| Compound | Space group | Case | expt. | Method | Remark | Ionization energy [eV] |
|---|---|---|---|---|---|---|
| (10$\bar{1}$4) SrGe(BO$_3$)$_2$ surface | R$\bar{3}$, no. 148 | - | - | r²SCAN | - | 6.59 |
| (001) SrMgMo$_4$O$_{14}$ surface | P$\bar{1}$, no. 2 | - | - | r²SCAN | - | 7.85 |
| (0001) BiInSe$_2$ surface | R$\bar{3}$m, no. 166 | - | - | r²SCAN | - | 4.53 |
| (110) chalcopyrite zinc silicon arsenide surface | I$\bar{4}$2d, no. 122 | - | - | r2SCAN+rVV10 | - | 5.38 |
| SnWO4 | I41/a | (101) surface | - | r²SCAN | - | 5.98 |
| (010) gallium oxychloride surface | Pca2$_1$, no. 29 | - | - | r2SCAN+rVV10 | - | 8.35 |
| (11$\bar{2}$4) KAgTe surface | P6$_3$/mmc, no. 194 | - | - | r2SCAN+rVV10 | - | 4.32 |
| (102) TlSn$_2$Br$_5$ surface | I4/mcm, no. 140 | - | - | r²SCAN | - | 6.47 |
| (0001) Tl$_3$InSb$_2$Te$_2$Se$_4$ surface | P$\bar{3}$m1, no. 164 | - | - | r²SCAN | - | 3.73 |
| (001) CH$_3$BO$_2$N$_2$ surface | P2$_1$, no. 4 | - | - | r2SCAN+rVV10 | - | 6.72 |
| (110) GeRuSe surface | Pmn2$_1$, no. 31 | - | - | r2SCAN+rVV10 | - | 5.03 |
| BeGaAsTe | P3m1 | (11-20) surface | - | r2SCAN+rVV10 | - | 5.04 |
| (001) TiSn$_5$O$_{12}$ surface | P$\bar{4}$2$_1$m, no. 113 | - | - | r²SCAN | - | 5.93 |
| (010) LiBe$_2$BO$_4$ surface | Pmn2$_1$, no. 31 | - | - | r²SCAN | - | 6.19 |
| Sn7GeO16 | Immm | (100) surface | - | r²SCAN | - | 7.75 |
| (0001) SrBi$_2$O$_4$ surface | R$\bar{3}$m, no. 166 | - | - | r2SCAN+rVV10 | - | 4.68 |
| NdCrOS2 | C2/m | (20-1) surface | - | r²SCAN | 4f levels left out | 4.71 |
| (110) Sr$_4$SiAs$_4$ surface | P$\bar{4}$3n, no. 218 | - | - | r2SCAN+rVV10 | - | 3.14 |
| (010) diphosphorus trisulfide surface | P2$_1$/c, no. 14 | - | - | r2SCAN+rVV10 | - | 6.18 |
| (001) tellurium dioxide surface | Pnma, no. 62 | - | - | r²SCAN | - | 6.83 |
| (010) GaAlS$_3$ surface | Cm, no. 8 | - | - | r2SCAN+rVV10 | - | 6.62 |
| (101) ZnAl$_2$SiN$_4$ surface | P2$_1$, no. 4 | - | - | r²SCAN | - | 5.32 |
| (100) mercury sulfide surface | Pnma, no. 62 | - | HgS (phase not stated): ionisation energy 5.9 eV (photoelectric threshold) | r2SCAN+D4 | - | 5.53 |
| (112) CuAu-I In$_{0.5}$Al$_{0.5}$As surface | - | - | - | r2SCAN+rVV10 | - | 5.42 |
| (001) stannite Cu$_2$HgSiTe$_4$ surface | - | - | - | r²SCAN | - | 4.75 |
| (102) ordered Ga$_{0.75}$Al$_{0.25}$P surface | I$\bar{4}$2m, no. 121 | - | - | r²SCAN | - | 5.67 |
| (012) Hg$_2$VO$_3$ surface | P$\bar{1}$, no. 2 | - | - | r²SCAN | - | 6.37 |
| (110) cesium stannate surface | Cmcm, no. 63 | - | - | r²SCAN | - | 3.21 |
| (112) BeGeN$_2$ surface | P$\bar{4}$m2, no. 115 | - | - | r²SCAN | - | 6.23 |
| (310) MgAlSiP$_3$ surface | C222$_1$, no. 20 | - | - | r²SCAN | - | 5.71 |
| (30$\bar{1}$) Zn$_3$Be$_2$S$_5$ surface | C2, no. 5 | - | - | r²SCAN | - | 6.51 |
| (110) MnTiSiO$_5$ surface | P$\bar{1}$, no. 2 | - | - | r2SCAN+U | - | 6.68 |